Calculated properties

Q: What does PBE give for tetragonal potassium hexafluorobismuthate (KBiF₆) (P4₂/mcm, No. 132) (remark: doubtful)?
A: The hole mass (harmonic mean over directions) is 6.855 m_e.

Q: What does LDA give for rhombohedral Mg₂AsI (R3m, No. 160) (remark: doubtful)?
A: The hole mass (harmonic mean over directions) is 0.302 m_e.